Calculated properties

monoclinic HfO2 in P21/c, vacancy of Hf, net spin 1 μB at charge -1 and 0 μB at charge -2, in a metastable form at charge -2
functional: r2SCAN + one-dimensional multiphonon theory with HSE06 coupling
remark: one charge is never the lowest (negative U); one vibration describes it poorly; depends on where the coupling is taken; such values missed their lab check badly, and real capture can be far faster
direct multiphonon capture cross-section at 300 K (electron capture at charge -1): 8.8e-20 cm²